DFT results

Compound; Space group; System; Functional; Remark; Result
arsenopyrite FeAsS; -; Sn_As center, 1-in-12 replacement; PBEsol; doubtful; "net spin magnetic moment per cell 0.469 μ_B; maximum local spin moment 0.148 μ_B"
trigonal NiMnTe2 (10-10) surface; P-3m1, #164; 10.5-Å-thick slab; PBE; -; "⟨dNN⟩ 2.655 angstrom; distance between the top and bottom atomic planes of the slab 9.435 angstrom; min. internuclear distance 2.595 angstrom"
tetragonal Al5Cu4Ir; P4/m, #83; V_Al⁰ center (8-fold site), supercell of 30 atoms; PBEsol; -; average DOS within approximately ±0.4 eV of the Fermi level 0.272 states/eV per atom
rhombohedral InGaS3; R-3, #148; -; PBEsol; -; elastic Debye temperature θD 304.9 K
TiSSe; -; Bi_Se center in a sheet, 1-in-12 replacement; optB88-vdW; doubtful: it includes the strain energy of another functional's geometry; substitution energy 1.66 eV
rhombohedral ordered ScGa0.5Al0.5O3; R3, #146; Ga_Sc⁰ center (site 1 of 2), 40-atom supercell, referenced to the pure elements; PBE; doubtful: it includes the strain energy of another functional's geometry; defect formation enthalpy ΔHf 3.97 eV
tetragonal FeNi3 (100) surface; I4/mmm, #139; 3.5-Å-thick slab; PBEsol; -; "⟨dNN⟩ 2.372 angstrom; distance between the top and bottom atomic planes of the slab 1.662 angstrom; min. internuclear distance 2.368 angstrom"
zinc-blende GaN; F-43m; (110) surface, 6.4 Å film; PBE; -; "⟨dNN⟩ 1.905 angstrom; distance between the top and bottom atomic planes of the slab 4.888 angstrom; min. internuclear distance 1.864 angstrom"
BN; -; Se_N center in a sheet, 1-in-16 replacement; PBE; doubtful; valence band maximum below the vacuum level 3.11 eV
mitrofanovite Pt3Te4; -; P_Te center (site 2 of 2), 1-in-16 replacement; PBE+D3(BJ); -; average DOS within approximately ±0.4 eV of the Fermi level 0.363 states/eV per atom
monoclinic ordered In0.8Al0.2As; Cm, #8; -; PBE; -; "lattice parameter along the a axis 14.25 angstrom; b lattice parameter 4.302 angstrom; lattice constant c 10.53 angstrom; density 5.087 g/cm³; ⟨dNN⟩ 2.596 angstrom; conventional unit cell angle β 119.5 degrees"
Sb3AsN4; -; sheet; HSE06; -; computed band gap 2.53 eV
monoclinic Al2CuPt; P2_1, #4; -; PBEsol; -; atomic volume 14.0 A^3/atom
orthorhombic Zr3HfCN3; Amm2, #38; N_C⁰ center, 32-atom supercell, referenced to the pure elements; SevenNet-0 (machine-learned potential); -; defect formation enthalpy ΔHf -1.37 eV
WS2; P63/mmc; sheet, 4 layers; LDA; -; energy of cleavage 0.20 J m⁻²
orthorhombic SnO; Pmn2_1, #31; sheet, number of layers: 2; PBE+D3(BJ); -; mh* (harmonic average over directions) 2.994 m0